According to PBEsol, trigonal Mo4Cr2CN5 [P3m1] (-3.6% biaxial strain in the (0001) plane, other dimensions held) has a mean nearest-neighbour (NN) spacing of 2.055 angstrom, a shortest center-to-vertex distance in the Cr coordination polyhedron of 1.972 angstrom and a maximum distance from Cr to its first-shell neighbors of 1.999 angstrom. At the PBE level, orthorhombic Mg2Cd [Cmcm] (+2.4% uniaxial strain along [010], other dimensions held) shows a mean nearest-neighbour (NN) spacing of 3.121 angstrom, a shortest center-to-vertex distance in the Mg coordination polyhedron of 3.109 angstrom and a maximum distance from Mg to its first-shell neighbors of 3.257 angstrom.